DFT results

Within HISS, monoclinic C8H6Se2 [No. 14] is found to have a computed minimum direct band gap of 3.479 eV.
triclinic Pd2Si5GeP4 [No. 1] (-4.5% uniaxial strain along [010]) was studied in vdW-DF2, where its computed minimum direct band gap equals 0.863 eV.
Within GW (G0W0@HSE06), triclinic Au4AlGa3O8 [No. 1] is found to have a computed minimum direct band gap of 1.600 eV.
Within HSE, tetragonal Ga8P7Sb [No. 121] (+0.8% biaxial strain in the (001) plane) is found to have a computed minimum direct band gap of 1.900 eV.
Within GGA-PBEsol, monoclinic CaIn2SiO6 [No. 9] (at 2 GPa) is found to have a computed minimum direct band gap of 2.278 eV.
trigonal TiSn3SSe7 [No. 156] (-0.75% biaxial strain in the (0001) plane) was studied in r2SCAN+D3(BJ), where its computed minimum direct band gap equals 0.445 eV.
ScTaS4 [P2/m] (+0.8% biaxial strain in the (100) plane) was studied in MGGAC, where its computed minimum direct band gap equals 0.757 eV.
Within HSE, AuRhO2 [R-3m] (remark: doubtful: two programs disagree under PBEsol) is found to have a computed minimum direct band gap of 3.022 eV and a median optical excitation energy of 5.434 eV.
SiHBr3 [P63] was studied in HSE06+D3(BJ), where its computed minimum direct band gap equals 6.022 eV and its hole eff. mass (directional harmonic avg.) equals 2.379 m_0.
tetragonal zirconium orthogermanate (ZrGeO4) [No. 125] (+1% biaxial strain in the (001) plane) was studied in r2SCAN+D3(BJ), where its computed minimum direct band gap equals 4.108 eV.
Within evGW0@r2SCAN, monoclinic silver disilicate (Ag6Si2O7) [No. 13] is found to have a computed minimum direct band gap of 1.893 eV.
tetragonal Al2SbBi [No. 115] (on the lattice of Ga2SbBi) was studied in HSE, where its computed minimum direct band gap equals 1.232 eV.
rhombohedral ZnIn2GeO6 [No. 146] (-2.4% uniaxial strain along [0001]) was studied in HSE, where its computed minimum direct band gap equals 3.443 eV, its strain energy per atom equals 4.004 meV per atom and its σ_uniaxial (tensile > 0) equals -4.449 GPa.
Na2LiCoH6 [Fm-3m] was studied in r2SCAN+SOC, where its computed minimum direct band gap equals 2.492 eV.
trigonal GeGaBiSe [No. 156] (on the lattice of GeGaSbSe) was studied in HSE06+D3(BJ), where its computed minimum direct band gap equals 0.349 eV.
monoclinic Ge2SeTe [No. 11] was studied in HSE06@PBE, where its computed minimum direct band gap equals 0.585 eV.
trigonal Ga3Cu3SeS5 [No. 157] was studied in r2SCAN+D3(BJ), where its computed minimum direct band gap equals 0.829 eV.
Within AM05, orthorhombic GeSiO4 [No. 43] (+3% uniaxial strain along [001]) is found to have a computed minimum direct band gap of 4.473 eV.
Ba2AlSnAs [P21/m] (on the lattice of Ba2GaSnAs) was studied in ωB97X, where its computed minimum direct band gap equals 4.811 eV.
Within MGGAC, orthorhombic CaZn2O3 [No. 71] is found to have a computed minimum direct band gap of 2.703 eV.
monoclinic C2H3CuClN [No. 11] (on the lattice of C2H3AuClN) was studied in rev-vdW-DF2, where its computed minimum direct band gap equals 3.247 eV.
monoclinic C26H16Te2 [No. 14] was studied in vdW-DF2, where its computed minimum direct band gap equals 1.958 eV.
Experiment gives unstrained CdGeAs2 (chalcopyrite, I-42d) a band gap of 0.54 eV. chalcopyrite cadmium germanium diarsenide (-1.5% biaxial strain in the (110) plane) was studied in HSE, where its computed minimum direct band gap equals 0.616 eV.
triclinic C18H10Cl2 [No. 2] (at 2 GPa) was studied in LDA, where its computed minimum direct band gap equals 0.993 eV.
Within HSE, orthorhombic In5GaP4Sb2 [No. 25] (+0.8% biaxial strain in the (010) plane) is found to have a computed minimum direct band gap of 0.459 eV.
GaAl3SbAs3 [P3m1] (+2.4% biaxial strain in the (0001) plane, other dimensions held) was studied in HLE17, where its computed minimum direct band gap equals 0.187 eV.
Within HSE, orthorhombic Hf3ZrN4O2 [No. 38] is found to have a computed minimum direct band gap of 3.279 eV.
HCl [Pnma] (at 3 GPa) was studied in rev-vdW-DF2, where its computed minimum direct band gap equals 5.338 eV.
orthorhombic elemental fluorine (F) [No. 64] (at 2 GPa) was studied in B3LYP, where its computed minimum direct band gap equals 6.432 eV.
Within B3PW91, trigonal In2Al4As5Sb [No. 156] (at 2 GPa) is found to have a computed minimum direct band gap of 1.606 eV.
orthorhombic HfSi2O6 [No. 21] (at 20 GPa) was studied in AM05, where its computed minimum direct band gap equals 2.634 eV.
ScTiO3 [Pmn21] was studied in r²SCAN, where its computed minimum direct band gap equals 0.429 eV.